Computed values

Within DFT-HSE06, PdMnTe₄(010) in #12 (6.0 Å thick) is found to have a density of states within about 0.2 eV of the Fermi energy of 0.315 states/eV per atom, a spin polarization near E_F of 23.82 % and a largest atomic spin magnetic moment of 4.365 μ_B.

Within DFT-PBEsol, a (010) film of TiPd (about 11 Å thick (on the ordered crystal's own axes), with Au for the outermost Pd) is found to have a density of states within about 0.2 eV of the Fermi energy of 1.338 states/eV per atom.